Simulation summary

PBEsol gives tetragonal AlB2N2P (space group I-4m2) (remark: without LO-TO splitting) a highest Γ-point phonon frequency of 936 cm⁻¹.